{"compound": "monoclinic ScAcK₂Se₄", "space_group": "P2/m, monoclinic", "method": "DFT (PBEsol)", "volume per atom [Å3/atom]": 30}